We ran DFT (LDA) on the (110) surface of GeSe2 (space group I-42d) (12.9 Å film) and found that its E_vac − E_CBM is 4.7 eV.

We ran PBEsol+D3 on a 2D sheet of ε-GaTe (space group P-6m2) (2 layers) (remark: doubtful) and found that its E_vac − E_CBM is 3.9 eV.